Hf8N (hafnium nitride) (P2/m), (10-2) face by r2SCAN => surface energy 2.13 J/m^2
NiGa2 (Im-3m), (111) surface, no spin by r2SCAN => surface energy 1.12 J/m^2